Simulation summary

| formula | space group | case | method | remark | result |
|---|---|---|---|---|---|
| rhombohedral Pt3Ni4 | R-3m, no. 166 | - | DFT-r2SCAN | - | density of states N(E) averaged over approximately EF ± 0.4 eV 0.934 states/eV per atom; spin polarization near EF -45.39 %; maximum local spin moment 0.996 μB |
| Li2PdI6 | P-31m | - | rev-vdW-DF2 | doubtful | hole effective mass (harmonic mean over directions) 0.704 m_0 |
| orthorhombic ZrTaCo2Ni2 | Imm2, no. 44 | - | DFT-r2SCAN | doubtful: the average over energy may be far from the value at the Fermi level itself, and can even change the other way | density of states N(E) averaged over approximately EF ± 0.4 eV 1.090 states/eV per atom |
| hexagonal Mo3InS3(0001) surface | P63/m, no. 176 | d_slab = 8.8 Å | DFT (LDA) | - | work function 4.82 eV |